compound	case	method	remark	electric quadrupole interaction constant C_Q(⁶⁷Zn) [MHz]
amorphous In-Zn-O with In:Zn = 1:2	Zn atom (bonded to 4 O; 3.19 Å from the defect) at interstitial H (charge -1; as H on metal; nearest metals Zn at 1.8 Å, In at 1.9 Å, In at 2.3 Å, Zn at 2.8 Å and Zn at 3.2 Å)	LAK on r2SCAN geometries	such values missed their lab check; a learned potential made the glass; usually not the lowest form at this charge; includes a lasting rearrangement of the glass	19.0